Simulation summary

Compound, Case, Theory, Remark, Change in adsorption energy from the clean surface (positive if weaker) [eV]
atomic H adsorbed on Ru(0001) precovered with 2.5 (MeCp) per nm², cell cross-section 1.59 nm^2, optB88-vdW//rev-vdW-DF2, the same calculation in rev-vdW-DF2 missed its lab check on clean surfaces; the clean surface's cell may differ in width, 0.02
atomic H adsorbed on Ni/Si-terminated NiSi(111) precovered with 1.3 iPr-amd per nm², "1.54 nm² cell, iPr-amd: N,N'-diisopropylacetamidinate", optB88-vdW//rev-vdW-DF2, the same calculation in rev-vdW-DF2 missed its lab check on clean surfaces; the clean surface's cell may differ in width, 0.03
HCOO adsorbed on Mo(110) precovered with 2.3 acac per nm², "1.75 nm² cell, acac: acetylacetonate", RPBE//rev-vdW-DF2, the same calculation in rev-vdW-DF2 missed its lab check on clean surfaces; the layer has a lower arrangement that the search missed; the clean surface's cell may differ in width, 0.73
CHOH adsorbed on the (211) face of iridium already covered with 1.6 cyclopentadienyl ligands per square nanometer, cell cross-section 1.82 nm^2, r2SCAN+rVV10//rev-vdW-DF2, the same calculation in rev-vdW-DF2 missed its lab check on clean surfaces; the clean surface's cell may differ in width, -0.01